{"compound": "Ni₈Sb", "space_group": "I4/mmm", "system": "neutral Ni monovacancy (VNi) (next to 10 Ni and 2 Sb), 27-site supercell, μ_Ni at the Ni-rich limit", "method": "r2SCAN", "E_form [eV]": 0.82}
{"compound": "Sc₄PS₄", "space_group": "I4/m", "system": "neutral S monovacancy (VS), relative to the pure elements, supercell of 36 atoms", "method": "PET-OMAD-S (machine-learned potential)", "E_form [eV]": 4.30}
{"compound": "Li₂TlI₃", "space_group": "P-4m2", "system": "neutral I monovacancy (VI) (4-fold site), relative to the pure elements, supercell of 48 atoms", "method": "SevenNet-0 (machine-learned potential)", "E_form [eV]": 2.13}
{"compound": "SrMgPt2Si2", "space_group": "P-3m1", "system": "neutral Mg interstitial, 54-atom cell, from the pure elements", "method": "r2SCAN+SOC", "remark": "doubtful: it includes the strain energy of another functional's geometry", "E_form [eV]": 2.14}
{"compound": "Zr₂PbO₂", "space_group": "I4/mmm", "system": "neutral Pb monovacancy (VPb), relative to the pure elements, supercell of 25 atoms", "method": "PET-OMAD-S (machine-learned potential)", "E_form [eV]": 1.71}
{"compound": "CoPtZn2", "space_group": "P4/mmm", "system": "neutral Zn-on-Co antisite, 32-atom cell, from the pure elements", "method": "MACE-MPA-0 (machine-learned potential)", "E_form [eV]": -0.53}
{"compound": "NiAg2Al3", "space_group": "P-6m2", "system": "neutral Al vacancy (3-fold site), 24-atom cell, from the pure elements", "method": "PBEsol", "E_form [eV]": 1.73}
{"compound": "Zr8NO3", "space_group": "C2/m", "system": "neutral O vacancy (site 1 of 2), 36-atom cell, from the pure elements", "method": "r2SCAN", "E_form [eV]": 5.64}
{"compound": "SrCa₂ZnN", "space_group": "P4/mmm", "system": "neutral Zn monovacancy (VZn), relative to the pure elements, supercell of 30 atoms", "method": "r2SCAN", "E_form [eV]": 0.45}
{"compound": "InGa₂Al₅N₈", "space_group": "Pmm2", "system": "neutral N monovacancy (VN) (site 2 of 6), relative to the pure elements, supercell of 32 atoms", "method": "LDA", "remark": "doubtful: it includes the strain energy of another functional's geometry", "E_form [eV]": 4.54}
{"compound": "rock-salt InN", "space_group": "Fm-3m", "system": "neutral Co interstitial, 32-atom cell, from the pure elements", "method": "LDA", "remark": "doubtful: it includes the strain energy of another functional's geometry", "E_form [eV]": 3.25}
{"compound": "Cs₃PdH₅", "space_group": "P4/mbm", "system": "neutral H monovacancy (VH) (1-fold site), relative to the pure elements, supercell of 36 atoms", "method": "mBEEF", "remark": "doubtful: it includes the strain energy of another functional's geometry", "E_form [eV]": 1.20}
{"compound": "Ga₄P₂AsSb", "space_group": "P-4m2", "system": "neutral As on the Ga site (AsGa) (next to 2 P and 2 Sb), relative to the pure elements, supercell of 32 atoms", "method": "PBEsol", "E_form [eV]": 1.76}
{"compound": "Nb₃W₅", "space_group": "Im-3m", "system": "neutral Nb monovacancy (VNb), 32-site supercell, μ_Nb at the Nb-rich limit", "method": "PET-OMAD-S (machine-learned potential)", "E_form [eV]": 4.56}
{"compound": "CaSO₄ (anhydrous calcium sulfate)", "space_group": "P6₄22", "system": "neutral S monovacancy (VS), relative to the pure elements, supercell of 54 atoms", "method": "PET-OMat-S (machine-learned potential)", "E_form [eV]": 9.08}
{"compound": "Ti₄Co₇Ge₆", "space_group": "Im-3m", "system": "neutral Co monovacancy (VCo) (6-fold site), relative to the pure elements, supercell of 34 atoms", "method": "PBEsol", "E_form [eV]": 2.09}
{"compound": "PtNi₆AgAl₈", "space_group": "Cmmm", "system": "neutral Ni monovacancy (VNi) (site 3 of 3), relative to the pure elements, supercell of 32 atoms", "method": "HSE06", "remark": "doubtful: it includes the strain energy of another functional's geometry", "E_form [eV]": 1.29}
{"compound": "Zr₂TiS₆", "space_group": "P-3m1", "system": "neutral S monovacancy (VS) (site 1 of 3), relative to the pure elements, supercell of 36 atoms", "method": "r2SCAN+D3(BJ)", "E_form [eV]": 2.42}
{"compound": "SrCaHgP₂", "space_group": "Cmc2₁", "system": "neutral Ca on the Sr site (CaSr), relative to the pure elements, supercell of 30 atoms", "method": "r2SCAN+D3(BJ)", "E_form [eV]": 0.27}
{"compound": "Bi₂Sb₂S₃Te₃", "space_group": "C2/m", "system": "neutral S monovacancy (VS) (6-fold site), relative to the pure elements, supercell of 30 atoms", "method": "r2SCAN", "remark": "doubtful: it includes the strain energy of another functional's geometry", "E_form [eV]": 2.11}
{"compound": "FeRhNi₆", "space_group": "P4/mmm", "system": "neutral Rh on the Fe site (RhFe), relative to the pure elements, supercell of 32 atoms", "method": "SevenNet-0 (machine-learned potential)", "E_form [eV]": 0.52}
{"compound": "La₂Pd₅Ge₂", "space_group": "P4/mmm", "system": "neutral Pd monovacancy (VPd) (12-fold site), relative to the pure elements, supercell of 36 atoms", "method": "HSE06", "remark": "doubtful: it includes the strain energy of another functional's geometry", "E_form [eV]": 1.45}
{"compound": "Y₃RhAl₃Sn₂", "space_group": "P31m", "system": "neutral Al on the Y site (AlY), relative to the pure elements, supercell of 27 atoms", "method": "r2SCAN", "E_form [eV]": 2.52}
{"compound": "LiH₂SeI", "space_group": "Pmma", "system": "neutral Li self-interstitial (Liᵢ), relative to the pure elements, supercell of 40 atoms", "method": "HSE06", "remark": "doubtful: it includes the strain energy of another functional's geometry", "E_form [eV]": -0.20}